Computed values

Cs2Ba3Cu2Sb2S10 (space group P-1), Sn substituting for Sb, 1 in 4 | r²SCAN | net spin magnetic moment per cell 1 Bohr magnetons | maximum site-projected spin moment 0.149 Bohr magnetons
ordered Ga$_{0.2}$Al$_{0.8}$As$_{0.2}$Sb$_{0.8}$ (space group R3m) | PET-OMat-S (machine-learned potential) | min. optical phonon freq. at Γ (imag. as negative) 36.02 cm^-1
NbO-type MoN, fluorine incorporated on the nitrogen sublattice, site fraction 1/12 | HSE06 | density of states N(E) averaged over approximately E$_F$ ± 0.4 eV 0.313 states/eV per atom
TcCs$_2$Br$_6$(110) surface (space group Fm$\bar{3}$m), 3.7 Å thick film | HSE06 | E$_{vac}$ − E$_F$ 5.61 eV